Simulation summary

We ran r²SCAN-D4//ωB97X-D3(BJ) on gaseous MnCp(CO)(NCMe) (name: (acetonitrile)(carbonyl)(cyclopentadienyl)manganese) (remark: the singlet is spin-contaminated, so the true gap is probably about twice this; a ground state's spin is unsure) and found that its electronic energy of the singlet relative to the triplet is 0.22 eV.